With r2SCAN+rVV10, we obtain for the reaction O-H* + SiMe2(tBu)(NMe2) → O-SiMe2(tBu)* + HNMe2 (SiMe2(tBu)(NMe2) = (tert-butyl)(dimethylamino)dimethylsilane) on methyl-functionalized amorphous SiO2 (model of SiOCH) with 2.8 Si-CH3/nm² and 1.4 OH/nm² (1.45 nm² supercell) (remark: this method missed its lab check on barriers; one patch of a glass that a learned potential made; the slab may have a lower form) an E_a from the adsorbed state of 0.58 eV and a transition-state energy referenced to the reactants at infinite separation of -0.27 eV.
Calculations on the etch step (*Si)2(*SiH)SiF + HF(g) + H2O(g) → (*Si)2SiF2 + *SiH2 + H2O(g) (HF breaking the Si-Si dimer bond, with H2O as the proton's relay) on Si(100)-(2×1) passivated with one H per dimer atom (two per dimer) (1.18 nm² surface cell) with RPBE//r2SCAN+rVV10 (remark: r2SCAN+rVV10 missed its lab check on barriers) yield an intrinsic activation energy (relative to the adsorbed reactant) of 1.45 eV, an energy of the TS referenced to the separated reactants of 1.14 eV and a reverse activation energy from the adsorbed products of 2.04 eV.